DFT results

formula	system	theory	remark	Ni 2p3/2 BE (vs. E_F, one-point calibration to experiment) [eV]
bare NiSi(010), in the setting Pnma, whose b is the shortest axis	surface Ni atom (bonded to 4 Si, and to S of the adsorbate; 0.3 Å above the adsorbate-free surface's top heavy atom) beside intact adsorbed BuSH, coverage 0.89 per nm²	r2SCAN ΔSCF on r2SCAN+rVV10 geometries	its lab check passed, but had no case like this; the thin slab distorts; the surface is metastable, as it has a lower form; its calibration, in a metal, may not carry over; at best metastable, as a reacted form is lower	853.09